Calculated properties

carbonyl sulfide (COS) (R3m); r²SCAN+D3(BJ); Hill shear modulus 3.98 GPa; VRH-averaged elastic modulus E 10.01 GPa; second-order elastic constant C11 10.97 GPa; second-order elastic constant C12 4.67 GPa; second-order elastic constant C13 0.81 GPa